{"formula": "Rh", "sg": "Fm3̄m", "case": "under a constant hydrostatic tension of 2 GPa, in tension along [111], other stresses relaxed, stress and strain counted from the hydrostatic state", "xc": "r²SCAN", "remark": "run without spin, though a magnetic state lies lower at the highest stress; past the first instability in r2SCAN", "H(ε = 10%) − H(ε = 0) in tension [meV per atom]": 152.3, "H(ε = 12.5%) − H(ε = 0) in tension [meV per atom]": 220.6, "H(ε = 15%) − H(ε = 0) in tension [meV per atom]": 293.9, "H(ε = 17.5%) − H(ε = 0) in tension [meV per atom]": 370.1, "H(ε = 20%) − H(ε = 0) in tension [meV per atom]": 447.7, "H(ε = 22.5%) − H(ε = 0) in tension [meV per atom]": 525.1}
{"formula": "Ge", "sg": "Fd3̄m", "case": "under a constant hydrostatic pressure of 8 GPa, in tension along [100], other stresses relaxed, stress and strain counted from the hydrostatic state", "xc": "r²SCAN", "remark": "past the first instability in r2SCAN", "H(ε = 22.5%) − H(ε = 0) in tension [meV per atom]": 351.3, "H(ε = 23.5%) − H(ε = 0) in tension [meV per atom]": 377.4, "H(ε = 25%) − H(ε = 0) in tension [meV per atom]": 416.2, "H(ε = 27.5%) − H(ε = 0) in tension [meV per atom]": 477.4}
{"formula": "Cu", "sg": "Fm-3m", "case": "under a constant hydrostatic pressure of 4 GPa, in tension along [100], other stresses relaxed, stress and strain counted from the hydrostatic state", "xc": "r²SCAN", "remark": "past the first instability in r2SCAN", "H(ε = 40%) − H(ε = 0) in tension [meV per atom]": 507.1, "H(ε = 42.5%) − H(ε = 0) in tension [meV per atom]": 554.9, "H(ε = 45%) − H(ε = 0) in tension [meV per atom]": 602.0}
{"formula": "Ir", "sg": "Fm-3m", "case": "under a constant hydrostatic pressure of 8 GPa, in shear on (111) along [11-2], other stresses relaxed, stress and strain counted from the hydrostatic state", "xc": "r²SCAN", "enthalpy of deformation (1.4% strain in shear) [meV per atom]": 1.9, "enthalpy of deformation (3.5% strain in shear) [meV per atom]": 11.8, "enthalpy of deformation (7% strain in shear) [meV per atom]": 45.6, "enthalpy of deformation (10.5% strain in shear) [meV per atom]": 97.1}
{"formula": "W", "sg": "Im-3m", "case": "under a constant hydrostatic pressure of 4 GPa, in tension along [100], other stresses relaxed, stress and strain counted from the hydrostatic state", "xc": "r²SCAN", "H(ε = 1%) − H(ε = 0) in tension [meV per atom]": 2.3, "H(ε = 2.5%) − H(ε = 0) in tension [meV per atom]": 13.7, "H(ε = 5%) − H(ε = 0) in tension [meV per atom]": 50.7, "H(ε = 7.5%) − H(ε = 0) in tension [meV per atom]": 105.8, "H(ε = 10%) − H(ε = 0) in tension [meV per atom]": 173.4, "H(ε = 12.5%) − H(ε = 0) in tension [meV per atom]": 246.0}
{"formula": "Ru", "sg": "P6₃/mmc", "case": "under a constant hydrostatic pressure of 8 GPa, in tension along [2-1-10], other stresses relaxed, stress and strain counted from the hydrostatic state", "xc": "r²SCAN", "H(ε = 13.8%) − H(ε = 0) in tension [meV per atom]": 257.9, "H(ε = 15%) − H(ε = 0) in tension [meV per atom]": 288.5}
{"formula": "Mo", "sg": "Im3̄m", "case": "under a constant hydrostatic tension of 2 GPa, in tension along [111], other stresses relaxed, stress and strain counted from the hydrostatic state", "xc": "r²SCAN", "H(ε = 15%) − H(ε = 0) in tension [meV per atom]": 198.9, "H(ε = 17.5%) − H(ε = 0) in tension [meV per atom]": 256.2, "H(ε = 20%) − H(ε = 0) in tension [meV per atom]": 318.5}
{"formula": "MoSi₂", "sg": "I4/mmm", "case": "C11b structure, under a constant hydrostatic pressure of 4 GPa, in tension along [100], other stresses relaxed, stress and strain counted from the hydrostatic state", "xc": "r²SCAN", "H(ε = 1%) − H(ε = 0) in tension [meV per atom]": 1.6, "H(ε = 2.5%) − H(ε = 0) in tension [meV per atom]": 9.9, "H(ε = 5%) − H(ε = 0) in tension [meV per atom]": 37.9, "H(ε = 7.5%) − H(ε = 0) in tension [meV per atom]": 81.5, "H(ε = 10%) − H(ε = 0) in tension [meV per atom]": 138.5, "H(ε = 12.5%) − H(ε = 0) in tension [meV per atom]": 206.5}
{"formula": "Si", "sg": "Fd-3m", "case": "under a constant hydrostatic tension of 2 GPa, in tension along [100], other stresses relaxed, stress and strain counted from the hydrostatic state", "xc": "r²SCAN", "H(ε = 15%) − H(ε = 0) in tension [meV per atom]": 191.4, "H(ε = 17.5%) − H(ε = 0) in tension [meV per atom]": 257.5, "H(ε = 20%) − H(ε = 0) in tension [meV per atom]": 331.2, "H(ε = 22.5%) − H(ε = 0) in tension [meV per atom]": 410.7, "H(ε = 25%) − H(ε = 0) in tension [meV per atom]": 494.1, "H(ε = 27.5%) − H(ε = 0) in tension [meV per atom]": 579.8}
{"formula": "RuAl", "sg": "Pm3̄m", "case": "under a constant hydrostatic pressure of 8 GPa, in tension along [111], other stresses relaxed, stress and strain counted from the hydrostatic state", "xc": "r²SCAN", "remark": "run without spin, though a magnetic state lies lower at the highest stress", "H(ε = 1%) − H(ε = 0) in tension [meV per atom]": 1.4, "H(ε = 2.5%) − H(ε = 0) in tension [meV per atom]": 8.5, "H(ε = 5%) − H(ε = 0) in tension [meV per atom]": 31.5, "H(ε = 7.5%) − H(ε = 0) in tension [meV per atom]": 65.5, "H(ε = 10%) − H(ε = 0) in tension [meV per atom]": 107.6, "H(ε = 12.5%) − H(ε = 0) in tension [meV per atom]": 155.1}
{"formula": "AlN", "sg": "P63mc", "case": "wurtzite structure, under a constant hydrostatic tension of 2 GPa, in tension along [0001], other stresses relaxed, stress and strain counted from the hydrostatic state", "xc": "r²SCAN", "H(ε = 15%) − H(ε = 0) in tension [meV per atom]": 232.0, "H(ε = 16.2%) − H(ε = 0) in tension [meV per atom]": 264.1, "H(ε = 17.5%) − H(ε = 0) in tension [meV per atom]": 295.4}
{"formula": "Al", "sg": "Fm-3m", "case": "under a constant hydrostatic tension of 2 GPa, in tension along [111], other stresses relaxed, stress and strain counted from the hydrostatic state", "xc": "r²SCAN", "H(ε = 1%) − H(ε = 0) in tension [meV per atom]": 0.6, "H(ε = 2.5%) − H(ε = 0) in tension [meV per atom]": 3.3, "H(ε = 5%) − H(ε = 0) in tension [meV per atom]": 12.1, "H(ε = 7.5%) − H(ε = 0) in tension [meV per atom]": 25.6, "H(ε = 10%) − H(ε = 0) in tension [meV per atom]": 42.9, "H(ε = 12.5%) − H(ε = 0) in tension [meV per atom]": 63.0}
{"formula": "GaAs", "sg": "F4̄3m", "case": "under a constant hydrostatic pressure of 4 GPa, in tension along [111], other stresses relaxed, stress and strain counted from the hydrostatic state", "xc": "r²SCAN", "H(ε = 15%) − H(ε = 0) in tension [meV per atom]": 196.3, "H(ε = 17.5%) − H(ε = 0) in tension [meV per atom]": 253.2, "H(ε = 20%) − H(ε = 0) in tension [meV per atom]": 310.7, "H(ε = 22.5%) − H(ε = 0) in tension [meV per atom]": 365.6}
{"formula": "Ta", "sg": "Im-3m", "case": "under a constant hydrostatic tension of 2 GPa, in shear on (112) along [-1-11], other stresses relaxed, stress and strain counted from the hydrostatic state", "xc": "r²SCAN", "enthalpy of deformation (1.4% strain in shear) [meV per atom]": 0.6, "enthalpy of deformation (3.5% strain in shear) [meV per atom]": 3.7, "enthalpy of deformation (7% strain in shear) [meV per atom]": 15.1, "enthalpy of deformation (10.5% strain in shear) [meV per atom]": 32.9, "enthalpy of deformation (14% strain in shear) [meV per atom]": 54.6}
{"formula": "TaN", "sg": "P6̄m2", "case": "WC-type structure, under a constant hydrostatic pressure of 8 GPa, in tension along [2-1-10], other stresses relaxed, stress and strain counted from the hydrostatic state", "xc": "r²SCAN", "H(ε = 15%) − H(ε = 0) in tension [meV per atom]": 345.3, "H(ε = 17.5%) − H(ε = 0) in tension [meV per atom]": 444.5, "H(ε = 20%) − H(ε = 0) in tension [meV per atom]": 548.4, "H(ε = 22.5%) − H(ε = 0) in tension [meV per atom]": 654.3, "H(ε = 25%) − H(ε = 0) in tension [meV per atom]": 759.5, "H(ε = 26.2%) − H(ε = 0) in tension [meV per atom]": 810.9}
{"formula": "TiN", "sg": "Fm3̄m", "case": "under a constant hydrostatic tension of 2 GPa, in tension along [111], other stresses relaxed, stress and strain counted from the hydrostatic state", "xc": "r²SCAN", "H(ε = 1%) − H(ε = 0) in tension [meV per atom]": 1.4, "H(ε = 2.5%) − H(ε = 0) in tension [meV per atom]": 8.3, "H(ε = 5%) − H(ε = 0) in tension [meV per atom]": 32.5, "H(ε = 7.5%) − H(ε = 0) in tension [meV per atom]": 71.7, "H(ε = 10%) − H(ε = 0) in tension [meV per atom]": 124.9, "H(ε = 12.5%) − H(ε = 0) in tension [meV per atom]": 191.3}